Simulation summary

Calculations on the Ga_As substitutional defect near the Al₂O₃/In₀.₅Ga₀.₅As(001) interface (cation-terminated In₀.₅Ga₀.₅As face) (within the In₀.₅Ga₀.₅As layer, 4.7 Å from its lower (001) face (cation-terminated) adjoining Al₂O₃ at interface 2, first shell 2 Ga + 2 In) with DFT-HSE06 (remark: one site in one model; one charge is only metastable; not converged with the cell's size; this method missed its lab check; includes rebonding) yield a Franck–Condon (vertical) charge transition level, +1 → 0, above the In₀.₅Ga₀.₅As valence band edge of 0.26 eV, a relaxation energy after the vertical transition from charge +1 to 0 of 0.28 eV and a configuration-coordinate difference ΔQ between the +1 and 0 charge states of 15.2 amu^½ Å.